{"formula": "La18Ni12O41", "sg": "Cm", "case": "interstitial Li", "xc": "r2SCAN+U", "remark": "may include the filling of a band", "Li binding energy (one added atom) [eV]": 0.88, "insertion voltage for a single Li atom [V]": 0.88}
{"formula": "Ge1 Mn5 Si2", "sg": "Amm2", "case": "Al_i", "xc": "r²SCAN", "remark": "with one Si atom pushed out of its site", "insertion voltage for a single Al atom [V]": -0.47, "partial atomic volume of a single added Al atom [Å3]": 12.6}
{"formula": "Co4 Ir3", "sg": "Immm", "xc": "r²SCAN", "largest local moment [μB]": 2.06, "μ_0M_s [T]": 0.00, "absolute DOS spin polarization at EF [%]": 0.00, "energy of the lowest non-ferromagnetic order relative to the ferromagnetic state [meV per magnetic atom]": -5}
{"formula": "Ba5In2O2", "sg": "C2/m", "case": "(010) surface", "xc": "RPBE", "remark": "relaxed again to a volume 10% larger than its try's", "Ead of N using RPBE [eV]": 0.14}
{"formula": "Bi2 Ca2 Ra2 S1", "sg": "I4/mmm", "xc": "r2SCAN+rVV10", "enthalpy of formation [eV atom⁻¹]": -1.51}
{"formula": "(100)-oriented As1 Ni1 S1 surface", "sg": "P2_13", "case": "slab: large", "xc": "RPBE", "Ead of H using RPBE [eV]": 0.196, "*CO adsorption energy ΔE from RPBE [eV]": -0.35, "difference in adsorption energy (H minus CO) calculated with the RPBE functional [eV]": 0.54}
{"formula": "Cd1 In4 S1 Sb4", "sg": "R3m", "xc": "r2SCAN+rVV10, with faces that a learned potential relaxed and DFT didn't", "formation energy of a 5 nm nanoparticle from MLIP-relaxed slabs (no DFT relaxation) [eV atom⁻¹]": -0.131}
{"formula": "C3 Sn1 Ti4", "sg": "P6_3/mmc", "xc": "r2SCAN+rVV10", "V/N [Å³ per atom]": 12.4}